SevenNet-0 (machine-learned potential) predicts that In3Na5O4 [I4/mmm, No. 139] has a heat of formation of -0.99 eV/atom.